Computed values

formula & system & functional & remark & minimum interatomic distance to Mo [Å] \\
\hline
interstitial Mo in amorphous Nb₂O₅ & charge state +4, averaged over the lowest-energy site in each cell & r2SCAN & this method missed its lab check; a learned potential made the glass; charge or spin leaves the guest in some cells & 1.71 \\
one extra Mo atom in organosilicate glass (SiCOH) with a 1:1 methyl:Si ratio & charge state +1, averaged over the lowest-energy site in each cell & r2SCAN & this method missed its lab check; the glass is a bond-switching model & 1.86 \\